First-principles data

RPBE gives Ti substituting for Al at the Σ5 (310)[001] symmetric tilt grain boundary in CsCl-type RuAl (one solute atom per 0.84 nm²) (remark: not checked against measurements) an energy of the solute at its most stable segregation site minus that on a substitutional site in bulk RuAl of 0.10 eV. GGA-PBEsol predicts that Mn substituting for Al at the coincidence interface of RuAl(110) with Ti-terminated TiN(111) (one solute atom per 1.64 nm², matched at 13:21 surface cells, rotated by 11.3°, TiN strained by 1.7% and -1.2%) (remark: not checked against measurements; an idealized interface, with no sites tried inside the TiN) has an energy of the solute at its most stable segregation site minus that on a substitutional site in bulk RuAl of -0.02 eV.